First-principles data

According to HSEsol, Tl2CdO2 (R-3m) has a calculated energy gap of 0.99 eV.

According to r2SCANh, IrTa₇Nb₇ReO₄₀ (P1) has a calculated energy gap of 1.70 eV.